DFT results

Crystal, Space group, System, Theory, Remark, Classical capture barrier from the configuration-coordinate curves (electron capture at charge +3) [eV]
monoclinic HfO2, P21/c, "N on O's site next to a vacancy of O, on the O site with 3 Hf neighbours at a mean 2.08 Å and the O site with 3 Hf neighbours at a mean 2.08 Å, net spin 0 μB at charge +3 and 1 μB at charge +2, in a metastable form at charge +2", HSE06 hybrid DFT, "one charge is never the lowest (negative U); from an extrapolated curve; such barriers missed their lab check, and real ones can be far lower", 0.15